DFT results

[r2SCAN+U] trigonal RhNiCdF6 (space group P-31c): site moments (Ni) = 1.75 μB, site moments (Rh) = -0.71 μB
[r2SCAN+U] trigonal NpInPbCl6 (space group P-31c): site moments (Np) = 3.71 μB
[r2SCAN+U+rVV10] orthorhombic NiRb4SbCl12 (space group Cmmm): site moments (Ni) = 1.20 μB
[r2SCAN meta-GGA] cubic Cu2Hf4O (space group Fd-3m): site moments (Cu) = 0.05 μB
[r2SCAN meta-GGA] FeNi12As3 (space group P4/mmm): site moments (Fe) = 3.25 μB
[r2SCAN+U] monoclinic VMgP4O12 (space group C2/c): site moments (V) = 2.25 μB
[r2SCAN meta-GGA] tetragonal CuPt9Fe2 (space group P4/mmm): site moments (Fe) = 3.54 μB, site moments (Cu) = -0.05 μB
[r2SCAN meta-GGA] orthorhombic BaCuPO4F (space group P212121): site moments (Cu) = 0.73 μB, site moments (F) = 0.06 μB